Compound  Space group  Case  Theory  Remark  Result
wurtzite GaN  -  Sc–vacancy complex (Sc(Ga)–V(N)), ground-state structure at each charge state q  hybrid DFT (HSE06)  not checked against measurements  relaxation volume (charge +1, Fermi level at the valence band top) 3.1 Å³; relaxation volume (charge +1, Fermi level at the conduction band bottom) 9.2 Å³; slope of the formation energy with tensile biaxial strain in the (001) plane (charge +1, Fermi level at the valence band top) -122 meV/%; slope of the formation energy with tensile strain under uniaxial stress along [100] (charge +1, Fermi level at the valence band top, minimum over orientations) -53 meV/%; slope of the formation energy with tensile strain under uniaxial stress along [100] (charge +1, Fermi level at the valence band top, maximum over orientations) -19 meV/%
corundum (Al2O3)  -  Cl–Cl complex (Cl(O)–Cl(O)), ground-state structure at each charge state q  DD-r²SCAN  not checked against measurements  relaxation volume (charge +2, Fermi level at the valence band top) 24.7 Å³; relaxation volume (charge +2, Fermi level at the conduction band bottom) 40.8 Å³; slope of the formation energy with tensile biaxial strain in the (001) plane (charge +2, Fermi level at the valence band top) -411 meV/%; slope of the formation energy with tensile strain under uniaxial stress along [100] (charge +2, Fermi level at the valence band top, minimum over orientations) -175 meV/%; slope of the formation energy with tensile strain under uniaxial stress along [100] (charge +2, Fermi level at the valence band top, maximum over orientations) -124 meV/%
wurtzite AlN  -  Ge–Zn complex (Ge(Al)–Zn(Al)), ground-state structure at each charge state q  hybrid DFT (HSE06)  the pair may not be bound; not checked against measurements  relaxation volume (charge -2, Fermi level at the valence band top) 13.7 Å³; relaxation volume (charge -2, Fermi level at the conduction band bottom) -0.3 Å³; slope of the formation energy with tensile biaxial strain in the (001) plane (charge -2, Fermi level at the valence band top) -342 meV/%; slope of the formation energy with tensile strain under uniaxial stress along [100] (charge -2, Fermi level at the valence band top, minimum over orientations) -126 meV/%; slope of the formation energy with tensile strain under uniaxial stress along [100] (charge -2, Fermi level at the valence band top, maximum over orientations) -116 meV/%
ordered Hf0.5Zr0.5O2  Pc, #7  Sc–Y complex (Sc(Hf)–Y(Zr)), alloy with ordered site occupancies, energetically preferred defect structure taken separately for each charge  hybrid DFT (HSE06)  not checked against measurements  relaxation volume (charge 0) 10.8 Å³; slope of the formation energy with tensile biaxial strain in the (001) plane (charge 0) -140 meV/%; slope of the formation energy with tensile strain under uniaxial stress along [100] (charge 0) -1 meV/%